{"formula": "CoTeI", "case": "neutral V_Co in a sheet, 36-atom cell", "xc": "r2SCAN", "remark": "doubtful", "E_vac − E_CBM [eV]": 4.75}
{"formula": "Pt4NiAu", "sg": "P4/mmm, #123", "case": "(101) face, 10.7 Å film", "xc": "WC", "remark": "doubtful: it includes the strain energy of another functional's geometry", "surface energy [J m-2]": 2.23}
{"formula": "Nb4W3", "sg": "R-3m", "case": "(0001) surface, 19.4 Å film", "xc": "TASK", "calculated bandgap energy [eV]": 0.00}
{"formula": "Y3Au4Ga2", "sg": "C2/m, #12", "case": "(110) face, 8.2 Å film", "xc": "HSE06", "density of states N(E) averaged over approximately E_F ± 0.2 eV [states/eV per atom]": 0.465}